gaseous ZnMe(SMe), name: (methanethiolato)(methyl)zinc; PBE0-D3(BJ)//ωB97X-D3(BJ) (remark: not checked against measurements); ionization energy without geometry relaxation 8.61 eV; adiabatic ionization energy (AIE) 8.44 eV
gaseous InMe2(NH3), name: amminedimethylindium; B2GP-PLYP-D3(BJ)//ωB97X-D3(BJ) (remark: not checked against measurements); ionization energy without geometry relaxation 5.98 eV; adiabatic ionization energy (AIE) 4.99 eV; vertical electron affinity 0.37 eV; adiabatic electron affinity EA_ad (anion fragments into a weakly bound complex) 0.93 eV; vertical photodetachment energy of the anion (loosely associated fragments) 1.67 eV
gaseous WF(OH), name: fluoro(hydroxo)tungsten; CCSD(T)//ωB97X-D3(BJ) (remark: not checked against measurements; a ground state's spin is unsure); ionization energy without geometry relaxation 7.68 eV; adiabatic ionization energy (AIE) 7.65 eV; vertical electron affinity 0.69 eV; AEA 0.84 eV
gaseous FeH2(CO)4, name: tetracarbonyldihydridoiron; B2GP-PLYP-D3(BJ)//ωB97X-D3(BJ) (remark: not checked against measurements); ionization energy without geometry relaxation 9.94 eV